Simulation summary

[hybrid DFT (HSE06)] Sr₂FeGeO₆ (Fm-3m): calculated band-gap energy = 0.00 eV